Calculated properties

| Formula | Symmetry | Method | Result |
|---|---|---|---|
| DyCoSi$_{2}$ | Cmcm | DFT (r2SCAN) | imaginary part of the interband dielectric function at 0.5 eV 42; imaginary part of the interband dielectric function at 0.75 eV 33; imaginary part of the interband dielectric function at 1 eV 21; imaginary part of the interband dielectric function at 1.25 eV 16; imaginary part of the interband dielectric function at 1.5 eV 14; imaginary part of the interband dielectric function at 2 eV 10 |
| LaAl$_{3}$Ge$_{2}$ | P6$_{3}$/mmc | DFT (r2SCAN) | imaginary part of the interband dielectric function at 0.5 eV 169; imaginary part of the interband dielectric function at 0.75 eV 86; imaginary part of the interband dielectric function at 1 eV 54; imaginary part of the interband dielectric function at 1.25 eV 45; imaginary part of the interband dielectric function at 1.5 eV 30; imaginary part of the interband dielectric function at 2 eV 18 |
| Y6Ru2Ga | Immm | DFT (r2SCAN) | imaginary part of the interband dielectric function at 3 eV 13; imaginary part of the interband dielectric function at 5 eV 6.1 |
| VCrC$_{2}$ | R-3m | DFT (r2SCAN) | imaginary part of the interband dielectric function at 0.5 eV 46; imaginary part of the interband dielectric function at 0.75 eV 47; imaginary part of the interband dielectric function at 1 eV 40; imaginary part of the interband dielectric function at 1.25 eV 32; imaginary part of the interband dielectric function at 1.5 eV 30; imaginary part of the interband dielectric function at 2 eV 29 |
| NbZn5 | Cmmm | DFT (r2SCAN) | imaginary part of the interband dielectric function at 0.5 eV 16; imaginary part of the interband dielectric function at 0.75 eV 17; imaginary part of the interband dielectric function at 1 eV 18; imaginary part of the interband dielectric function at 1.25 eV 21; imaginary part of the interband dielectric function at 1.5 eV 20; imaginary part of the interband dielectric function at 2 eV 21 |
| MgCoRh$_{2}$ | P4/mmm | DFT (r2SCAN) | imaginary part of the interband dielectric function at 0.5 eV 25; imaginary part of the interband dielectric function at 0.75 eV 24; imaginary part of the interband dielectric function at 1 eV 34; imaginary part of the interband dielectric function at 1.25 eV 44; imaginary part of the interband dielectric function at 1.5 eV 45; imaginary part of the interband dielectric function at 2 eV 28 |
| CaMgGa$_{4}$ | Immm | DFT (r2SCAN) | imaginary part of the interband dielectric function at 3 eV 20; imaginary part of the interband dielectric function at 5 eV 4.4 |
| Zr$_{2}$Ru$_{3}$In | P4/mmm | DFT (r2SCAN) | imaginary part of the interband dielectric function at 0.5 eV 23; imaginary part of the interband dielectric function at 0.75 eV 9.5; imaginary part of the interband dielectric function at 1 eV 12; imaginary part of the interband dielectric function at 1.25 eV 16; imaginary part of the interband dielectric function at 1.5 eV 18; imaginary part of the interband dielectric function at 2 eV 20 |
| BaSrGa$_{4}$ | P6/mmm | DFT (r2SCAN) | imaginary part of the interband dielectric function at 0.5 eV 21; imaginary part of the interband dielectric function at 0.75 eV 20; imaginary part of the interband dielectric function at 1 eV 17; imaginary part of the interband dielectric function at 1.25 eV 20; imaginary part of the interband dielectric function at 1.5 eV 22; imaginary part of the interband dielectric function at 2 eV 8.0 |
| Np2Co2In | P4/mbm | DFT (r2SCAN) | imaginary part of the interband dielectric function at 3 eV 15; imaginary part of the interband dielectric function at 5 eV 11 |
| Sr$_{4}$Ni | Pm-3m | DFT (r2SCAN) | imaginary part of the interband dielectric function at 3 eV 3.9; imaginary part of the interband dielectric function at 5 eV 1.3 |
| Pd$_{3}$Au$_{2}$Bi | Cmmm | DFT (r2SCAN) | imaginary part of the interband dielectric function at 0.5 eV 39; imaginary part of the interband dielectric function at 0.75 eV 54; imaginary part of the interband dielectric function at 1 eV 47; imaginary part of the interband dielectric function at 1.25 eV 35; imaginary part of the interband dielectric function at 1.5 eV 27; imaginary part of the interband dielectric function at 2 eV 25 |
| ThTc4Ge2 | Cmmm | DFT (r2SCAN) | imaginary part of the interband dielectric function at 3 eV 32; imaginary part of the interband dielectric function at 5 eV 13 |
| Lu$_{3}$Cu$_{4}$Si$_{4}$ | Immm | DFT (r2SCAN) | imaginary part of the interband dielectric function at 3 eV 16; imaginary part of the interband dielectric function at 5 eV 9.4 |
| Nb$_{4}$Re | R-3m | DFT (r2SCAN) | imaginary part of the interband dielectric function at 0.5 eV 106; imaginary part of the interband dielectric function at 0.75 eV 74; imaginary part of the interband dielectric function at 1 eV 44; imaginary part of the interband dielectric function at 1.25 eV 31; imaginary part of the interband dielectric function at 1.5 eV 28; imaginary part of the interband dielectric function at 2 eV 24 |
| Pd5Al2Ge | Pbam | DFT (r2SCAN) | imaginary part of the interband dielectric function at 3 eV 9.2; imaginary part of the interband dielectric function at 5 eV 6.8 |
| V4IrGaC2 | P-6m2 | DFT (r2SCAN) | imaginary part of the interband dielectric function at 3 eV 17; imaginary part of the interband dielectric function at 5 eV 13 |
| Ni$_{2}$Au$_{2}$Zn$_{3}$ | C2/m | DFT (r2SCAN) | imaginary part of the interband dielectric function at 3 eV 13; imaginary part of the interband dielectric function at 5 eV 6.9 |
| Ga$_{3}$Sn$_{5}$ | P4/mmm | DFT (r2SCAN) | imaginary part of the interband dielectric function at 3 eV 7.2; imaginary part of the interband dielectric function at 5 eV 2.2 |
| Ag$_{4}$Au$_{5}$ | I4/mmm | DFT (r2SCAN) | imaginary part of the interband dielectric function at 3 eV 6.2; imaginary part of the interband dielectric function at 5 eV 4.4 |
| SmZn$_{2}$Al$_{2}$ | I4/mmm | DFT (r2SCAN) | imaginary part of the interband dielectric function at 3 eV 17; imaginary part of the interband dielectric function at 5 eV 7.1 |
| Sr2Pd4Ga3Sb | P-4m2 | DFT (r2SCAN) | imaginary part of the interband dielectric function at 3 eV 5.7; imaginary part of the interband dielectric function at 5 eV 6.4 |
| HfZrAu$_{6}$ | C2/m | DFT (r2SCAN) | imaginary part of the interband dielectric function at 0.5 eV 54; imaginary part of the interband dielectric function at 0.75 eV 51; imaginary part of the interband dielectric function at 1 eV 30; imaginary part of the interband dielectric function at 1.25 eV 19; imaginary part of the interband dielectric function at 1.5 eV 15; imaginary part of the interband dielectric function at 2 eV 13 |
| Ba$_{3}$SbO | Pm-3m | r²SCAN+rVV10 | imaginary part of the interband dielectric function at 0.5 eV 18; imaginary part of the interband dielectric function at 0.75 eV 14; imaginary part of the interband dielectric function at 1 eV 5.9; imaginary part of the interband dielectric function at 1.25 eV 1.7; imaginary part of the interband dielectric function at 1.5 eV 1.9; imaginary part of the interband dielectric function at 2 eV 1.0 |
| tetragonal nickel palladium aluminum arsenide (Ni4PdAlAs) | #123 | DFT (r2SCAN) | imaginary part of the interband dielectric function at 0.5 eV 24; imaginary part of the interband dielectric function at 0.75 eV 39; imaginary part of the interband dielectric function at 1 eV 68; imaginary part of the interband dielectric function at 1.25 eV 54; imaginary part of the interband dielectric function at 1.5 eV 43; imaginary part of the interband dielectric function at 2 eV 23 |
| La$_{2}$YRh$_{4}$As$_{3}$ | P-4m2 | DFT (r2SCAN) | imaginary part of the interband dielectric function at 3 eV 16; imaginary part of the interband dielectric function at 5 eV 8.1 |
| CaPd$_{4}$Ga$_{2}$ | P4$_{2}$/mnm | DFT (r2SCAN) | imaginary part of the interband dielectric function at 3 eV 9.0; imaginary part of the interband dielectric function at 5 eV 4.4 |
| Y$_{2}$Pd$_{2}$Al$_{3}$ | C2/m | DFT (r2SCAN) | imaginary part of the interband dielectric function at 0.5 eV 93; imaginary part of the interband dielectric function at 0.75 eV 49; imaginary part of the interband dielectric function at 1 eV 38; imaginary part of the interband dielectric function at 1.25 eV 28; imaginary part of the interband dielectric function at 1.5 eV 20; imaginary part of the interband dielectric function at 2 eV 15 |
| Ag$_{2}$ScZr$_{2}$S$_{6}$ | P-31m | DFT (r2SCAN) | imaginary part of the interband dielectric function at 3 eV 7.6; imaginary part of the interband dielectric function at 5 eV 7.7 |
| RhPd$_{2}$AuIn$_{4}$ | R-3m | DFT (r2SCAN) | imaginary part of the interband dielectric function at 3 eV 10; imaginary part of the interband dielectric function at 5 eV 8.0 |
| MgInAl | C2/m | DFT (r2SCAN) | imaginary part of the interband dielectric function at 0.5 eV 116; imaginary part of the interband dielectric function at 0.75 eV 70; imaginary part of the interband dielectric function at 1 eV 69; imaginary part of the interband dielectric function at 1.25 eV 61; imaginary part of the interband dielectric function at 1.5 eV 32; imaginary part of the interband dielectric function at 2 eV 17 |
| YGa$_{3}$ | P6$_{3}$/mmc | DFT (r2SCAN) | imaginary part of the interband dielectric function at 3 eV 17; imaginary part of the interband dielectric function at 5 eV 8.9 |